Calculated properties

O-site N near the a-SiO₂/a-InGaZnO₄ interface, 6.5 Å into the a-InGaZnO₄ from interface 1 by TASK (remark: one site in one model; shallow levels aren't counted; includes a wider rearrangement of the stack; a lower state of another sort isn't counted; a more oxidized form may be more stable) -> stable charge state at the VBM of amorphous InGaZnO₄ 5 e, thermodynamically stable charge state for E_F at the a-InGaZnO₄ CBM -1 e
Al-site Mo near the a-Al₂O₃/a-InGaZnO₄ interface, distance to interface 2 = 0.6 Å, in a-Al₂O₃, O coordination number 4 by HISS (remark: one site in one model; shallow levels aren't counted; includes a wider rearrangement of the stack) -> stable charge state at the VBM of amorphous InGaZnO₄ 3 e, thermodynamically stable charge state for E_F at the a-InGaZnO₄ CBM 1 e